First-principles data

In experiments on SrI2 (Pbca), the formation enthalpy is -558.1 kJ/mol (298 K). Calculations on SrI2 (space group Pnma) with PET-MAD-S 1.6+D3(BJ) (machine-learned potential) yield a formation energy per atom of -2.2 eV/atom.

Calculations on the (11-20) surface plane of Mo3CrN4 (space group P-6m2) (5.6 Å thin film) with r2SCAN (remark: doubtful) yield a near-Fermi-level density of states (DOS, window half-width ≈ 0.2 eV) of 0.543 states/eV per atom.

Calculations on a neutral Ge-on-Si antisite (site 1 of 4) in SiGe (space group P3m1) (32-atom cell) with GFN1-xTB (tight binding) yield a calculated E_LUMO − E_HOMO of 0.103 eV.

Calculations on the neutral V_O defect (site 2 of 4) in mullite-type Bi2Al4O9 (30-atom cell, μi = μi(pure element)) with r2SCAN (remark: doubtful: it includes the strain energy of another functional's geometry) yield an E_form of 7.1 eV.

Calculations on the (11-20) surface plane of Mg2Sb3 (space group P-3m1) (4.8 Å thin film) with PET-MAD-S 1.6 (machine-learned potential) yield a γ_surf of 0.4 J m⁻².

With r²SCAN+rVV10, we obtain for the (11-20) surface plane of Hf2Zr2N3 (space group R3m) (4.8 Å thin film) (remark: doubtful: it includes the strain energy of another functional's geometry) a γ_surf of 2.7 J m⁻².

With SCAN, we obtain for NbWMoReS8 (space group Pmm2) (remark: doubtful: it includes the strain energy of another functional's geometry) a formation energy per atom of -0.9 eV/atom.

Calculations on a neutral Zn vacancy in chalcopyrite ZnSiP2 (space group I-42d) (32-atom cell, from the pure elements) with BLYP+D3(BJ) (remark: doubtful) yield an E_form of 3.2 eV.